Simulation summary

Formula & Symmetry & System & Method & Remark & Result \\
\hline
CdZn7Se8 & F-43m & zinc vacancy (V(Zn)), on the 4b lattice site at 0.5, 0.5, 0.5 & r²SCAN with HSE06 band edges & - & FWHM at 300 K of the luminescence from electron capture by a centre of charge -1 0.34 eV \\
Cd4SeS3 & R3m & Se on Cd's site, site 3a at 0 0 0.5 & r²SCAN+rVV10 with HSE06 band edges & further charges may be stable & FWHM at 300 K of the luminescence from electron capture by a centre of charge +1 0.42 eV \\
Li7TaO6 & R3 & Cl on O's site, site 9b at 0.06 0.35 0.93 & r²SCAN with HSE06 band edges & - & luminescence band width at 300 K for capture of a hole by the defect with charge 0 0.75 eV \\
CdZnO2 & Pna2_1 & nitrogen on the oxygen site (N(O)), position 4a, x/a = 0.1, y/b = 0.14, z/c = 0.41 & r²SCAN with HSE06 band edges & - & luminescence band width at 300 K for capture of a hole by the defect with charge -1 0.34 eV \\
2H-molybdenum sulfoselenide & - & molybdenum vacancy (V(Mo)) & r²SCAN+rVV10 with HSE06 band edges & - & luminescence band width at 300 K for capture of a hole by the defect with charge -2 0.16 eV \\
Al2TeSe2 & I4_1md & selenium vacancy (V(Se)) & r²SCAN+rVV10 with HSE06 band edges & - & luminescence band width at 300 K for capture of a hole by the defect with charge -1 0.40 eV \\
C8H7KO2S & P2_1/c & fluorine on the oxygen site (F(O)), crystallographic site 4e, x/a = 0.1, y/b = 0.06, z/c = 0.66 & r²SCAN+rVV10 with HSE06 band edges & further charges may be stable & FWHM at 300 K of the luminescence from electron capture by a centre of charge +1 0.51 eV \\
BaAlNbO5 & C2/c & fluorine on the oxygen site (F(O)), Wyckoff position 8f (0.2, 0.43, 0.9) & r²SCAN with HSE06 band edges & further charges may be stable & luminescence band width at 300 K for capture of a hole by the defect with charge 0 0.71 eV \\
La(CN2)Cl & P2_1/m & chlorine vacancy (V(Cl)) & r²SCAN with HSE06 band edges & - & luminescence band width at 300 K for capture of a hole by the defect with charge 0 0.48 eV \\
Ba2Bi2O5 & P2_1/c & fluorine on the oxygen site (F(O)), crystallographic site 4e, x/a = 0.31, y/b = 0.73, z/c = 0.96 & HSE06 & - & luminescence band width at 300 K for capture of a hole by the defect with charge 0 0.57 eV \\
anatase titanium(IV) oxide & I4_1/amd & nitrogen interstitial defect (N(i)) & r²SCAN with HSE06 band edges & - & luminescence band width at 300 K for capture of a hole by the defect with charge -1 0.66 eV \\
Rb2GeS3 & C2/m & sulfur-on-germanium antisite defect (S(Ge)) & r²SCAN+rVV10 with HSE06 band edges & - & luminescence band width at 300 K for capture of a hole by the defect with charge -1 0.56 eV \\
SnF4 (stannic fluoride) & I4/mmm & nickel on the tin site (Ni(Sn)) & r²SCAN+rVV10 with HSE06 band edges & - & FWHM at 300 K of the luminescence from electron capture by a centre of charge 0 0.60 eV \\
HfZrO4 (hafnium zirconate) & Cmmm & tungsten on the zirconium site (W(Zr)) & DD-RSH-CAM & - & luminescence band width at 300 K for capture of a hole by the defect with charge +1 0.80 eV \\
KNaNdTaO5 & P4/nmm & Na vacancy & r²SCAN with HSE06 band edges & - & FWHM at 300 K of the luminescence from electron capture by a centre of charge 0 0.81 eV \\
YOF (yttrium oxide fluoride) & Pnma & magnesium on the yttrium site (Mg(Y)) & r²SCAN with HSE06 band edges & further charges may be stable & FWHM at 300 K of the luminescence from electron capture by a centre of charge 0 0.78 eV \\